At the r2SCAN level, Al2 Ti3 Zn2 in Cmmm shows a 3d-projected local density of states at the Fermi level per eV per titanium atom of 0.99, a 3d-projected local density of states at the Fermi level per eV per zinc atom of 0.017 and a 3p-projected local density of states at the Fermi level per eV per aluminum atom of 0.11. According to r2SCAN, MoMn2Pt9 in P4/mmm has a 4d-projected local density of states at the Fermi level per eV per molybdenum atom of 1.06, a 3d-projected local density of states at the Fermi level per eV per manganese atom of 0.13 and a 5d-projected local density of states at the Fermi level per eV per platinum atom of 0.73. At the r2SCAN level, Cu4 Ge3 Si1 Y2 in P-4m2 shows a 4d-projected local density of states at the Fermi level per eV per yttrium atom of 0.49, a 3d-projected local density of states at the Fermi level per eV per copper atom of 0.13, a 4s-projected local density of states at the Fermi level per eV per germanium atom of 0.040, a 4p-projected local density of states at the Fermi level per eV per germanium atom of 0.37 and a 3p-projected local density of states at the Fermi level per eV per silicon atom of 0.29. According to r2SCAN, Ge2 In1 Mg1 Sr1 in I-4m2 has a 4d-projected local density of states at the Fermi level per eV per strontium atom of 0.26, a 5s-projected local density of states at the Fermi level per eV per indium atom of 0.070, a 5p-projected local density of states at the Fermi level per eV per indium atom of 0.22, a 4s-projected local density of states at the Fermi level per eV per germanium atom of 0.070 and a 4p-projected local density of states at the Fermi level per eV per germanium atom of 0.38. According to r2SCAN+rVV10, Ag3 Ba2 Bi4 Zn1 in P-4m2 has a 5d-projected local density of states at the Fermi level per eV per barium atom of 0.10, a 4d-projected local density of states at the Fermi level per eV per silver atom of 0.028, a 3d-projected local density of states at the Fermi level per eV per zinc atom of 0.002, a 6s-projected local density of states at the Fermi level per eV per bismuth atom of 0.018 and a 6p-projected local density of states at the Fermi level per eV per bismuth atom of 0.23. According to r2SCAN, S12 Ti6 V1 in C2/m has a 3d-projected local density of states at the Fermi level per eV per titanium atom of 0.70, a 3d-projected local density of states at the Fermi level per eV per vanadium atom of 0.24 and a 3p-projected local density of states at the Fermi level per eV per sulfur atom of 0.072. According to r2SCAN, Pd4Sb in Cmmm has a 4d-projected local density of states at the Fermi level per eV per palladium atom of 0.33, a 5s-projected local density of states at the Fermi level per eV per antimony atom of 0.11 and a 5p-projected local density of states at the Fermi level per eV per antimony atom of 0.41. According to r2SCAN, H2 Nb3 Sn1 in Ama2 has a 4d-projected local density of states at the Fermi level per eV per niobium atom of 0.57, a 5s-projected local density of states at the Fermi level per eV per tin atom of 0.010, a 5p-projected local density of states at the Fermi level per eV per tin atom of 0.091 and a 1s-projected local density of states at the Fermi level per eV per hydrogen atom of 0.007. At the r2SCAN level, LaRhPdSnAs in P4/nmm shows a 5d-projected local density of states at the Fermi level per eV per lanthanum atom of 0.60, a 4f-projected local density of states at the Fermi level per eV per lanthanum atom of 0.081, a 4d-projected local density of states at the Fermi level per eV per rhodium atom of 0.41, a 4d-projected local density of states at the Fermi level per eV per palladium atom of 0.28, a 5s-projected local density of states at the Fermi level per eV per tin atom of 0.033 and a 5p-projected local density of states at the Fermi level per eV per tin atom of 0.57. According to r2SCAN, SrIrIn3Ga in Pmma has a 4d-projected local density of states at the Fermi level per eV per strontium atom of 0.19, a 5d-projected local density of states at the Fermi level per eV per iridium atom of 0.18, a 5s-projected local density of states at the Fermi level per eV per indium atom of 0.027, a 5p-projected local density of states at the Fermi level per eV per indium atom of 0.15, a 4s-projected local density of states at the Fermi level per eV per gallium atom of 0.019 and a 4p-projected local density of states at the Fermi level per eV per gallium atom of 0.19. According to r2SCAN+rVV10, MgZnBi in C2/m has a 3d-projected local density of states at the Fermi level per eV per zinc atom of 0.003, a 6s-projected local density of states at the Fermi level per eV per bismuth atom of 0.010 and a 6p-projected local density of states at the Fermi level per eV per bismuth atom of 0.21. At the r2SCAN level, Hf3CoRh2 in P4/mmm shows a 5d-projected local density of states at the Fermi level per eV per hafnium atom of 0.60, a 3d-projected local density of states at the Fermi level per eV per cobalt atom of 0.20 and a 4d-projected local density of states at the Fermi level per eV per rhodium atom of 0.50. At the r2SCAN level, Co3 Fe4 in R-3m shows a 3d-projected local density of states at the Fermi level per eV per iron atom of 0.33 and a 3d-projected local density of states at the Fermi level per eV per cobalt atom of 0.26. According to r2SCAN+rVV10, Bi6 Pt1 Rh1 in C2/m has a 4d-projected local density of states at the Fermi level per eV per rhodium atom of 0.80, a 5d-projected local density of states at the Fermi level per eV per platinum atom of 0.45, a 6s-projected local density of states at the Fermi level per eV per bismuth atom of 0.096 and a 6p-projected local density of states at the Fermi level per eV per bismuth atom of 0.40. According to r2SCAN, Mo7 Ta1 in Cmmm has a 5d-projected local density of states at the Fermi level per eV per tantalum atom of 0.28 and a 4d-projected local density of states at the Fermi level per eV per molybdenum atom of 0.43. According to r2SCAN, Al1 La1 Pt1 in P-62m has a 5d-projected local density of states at the Fermi level per eV per lanthanum atom of 0.75, a 4f-projected local density of states at the Fermi level per eV per lanthanum atom of 0.12, a 5d-projected local density of states at the Fermi level per eV per platinum atom of 0.21 and a 3p-projected local density of states at the Fermi level per eV per aluminum atom of 0.64. At the r2SCAN level, Au5 Nb1 Zr6 in Cmmm shows a 4d-projected local density of states at the Fermi level per eV per zirconium atom of 1.25, a 4d-projected local density of states at the Fermi level per eV per niobium atom of 0.75 and a 5d-projected local density of states at the Fermi level per eV per gold atom of 0.16. At the r2SCAN level, N1 Nb3 Pt1 in Cmcm shows a 4d-projected local density of states at the Fermi level per eV per niobium atom of 0.91, a 5d-projected local density of states at the Fermi level per eV per platinum atom of 0.44 and a 2p-projected local density of states at the Fermi level per eV per nitrogen atom of 0.065. According to r2SCAN+rVV10, Pd1 Te1 Y2 in R3m has a 4d-projected local density of states at the Fermi level per eV per yttrium atom of 0.47, a 4d-projected local density of states at the Fermi level per eV per palladium atom of 0.061, a 5s-projected local density of states at the Fermi level per eV per tellurium atom of 0.004 and a 5p-projected local density of states at the Fermi level per eV per tellurium atom of 0.056. At the r2SCAN level, NbFeRuSn in F-43m shows a 4d-projected local density of states at the Fermi level per eV per niobium atom of 0.23, a 3d-projected local density of states at the Fermi level per eV per iron atom of 0.53, a 4d-projected local density of states at the Fermi level per eV per ruthenium atom of 0.34, a 5s-projected local density of states at the Fermi level per eV per tin atom of 0.009 and a 5p-projected local density of states at the Fermi level per eV per tin atom of 0.11. According to r2SCAN, Ba2 Ca1 Ge4 Ir4 in Cmcm has a 5d-projected local density of states at the Fermi level per eV per barium atom of 0.48, a 3d-projected local density of states at the Fermi level per eV per calcium atom of 0.23, a 5d-projected local density of states at the Fermi level per eV per iridium atom of 0.46, a 4s-projected local density of states at the Fermi level per eV per germanium atom of 0.053 and a 4p-projected local density of states at the Fermi level per eV per germanium atom of 0.30. According to r2SCAN, Au2 Ba1 in I4_1/amd has a 5d-projected local density of states at the Fermi level per eV per barium atom of 0.49 and a 5d-projected local density of states at the Fermi level per eV per gold atom of 0.052. According to r2SCAN, Li2 Mg1 S4 Sb1 in Imma has a 5s-projected local density of states at the Fermi level per eV per antimony atom of 0.47, a 5p-projected local density of states at the Fermi level per eV per antimony atom of 0.026 and a 3p-projected local density of states at the Fermi level per eV per sulfur atom of 0.34. At the r2SCAN level, In1 Sc3 in Pmmn shows a 3d-projected local density of states at the Fermi level per eV per scandium atom of 0.73, a 5s-projected local density of states at the Fermi level per eV per indium atom of 0.010 and a 5p-projected local density of states at the Fermi level per eV per indium atom of 0.17.